{"compound": "N vacancy near the interface of Si3N4 deposited on the polar faces of Al0.25Ga0.75N", "system": "within amorphous Si3N4, 1.5 Å from interface 1 (Al0.25Ga0.75N (0001), metal face, against Si3N4), site bound to 1 Ga + 2 Si", "method": "DFT-HSE06", "remark": "one site in one model; a metastable level; the defect moves or rebonds away from this site; not converged with the cell's size; this method missed its lab check", "optical (vertical) defect level for charge +1 → 0, referenced to the valence band edge of Al0.25Ga0.75N [eV]": 3.96, "relaxation energy after the vertical transition from charge +1 to 0 [eV]": 1.21, "optical (vertical) defect level for charge 0 → +1, referenced to the valence band edge of Al0.25Ga0.75N [eV]": 1.64, "relaxation energy after the vertical transition from charge 0 to +1 [eV]": 1.11, "mass-weighted structural difference between the equilibrium geometries in charge states +1 and 0 [amu^½ Å]": 4.4}